First-principles data

r²SCAN run on Zr2Zn3Al (Pmm2), (111) surface (remark: on the Zn side of (111), C next to Zr, H to Zn and Zr) finished: r2SCAN E_act for CH4_ads dissociation = 0.82 eV, ΔE‡_diss from CH4(g) (r²SCAN) = 0.567 eV, adsorption energy ΔE_ads of CH4 dissociated into neighboring fragments, calculated with r2SCAN = -0.24 eV, DFT-r2SCAN transition-state energy for bond cleavage in CH4 = 0.57 eV